Calculated properties

Task: estimate the PBEsol result for the band of the O-H stretch of hydrogen-bonded OH bonded to Si (one mode per cell) at the reacting site before the step O-HfCl3* + N2H4 → O-HfCl2(NHNH2)* + HCl (earlier: HfCl4 binds at O-H and loses Cl as HCl) on (101) surface of α-cristobalite SiO₂ with 4.9 Q³ silanols/nm² (1.6 nm² cell) (remark: such values missed their lab check in r2SCAN+rVV10).
Answer: harmonic frequency ω 3441 cm^-1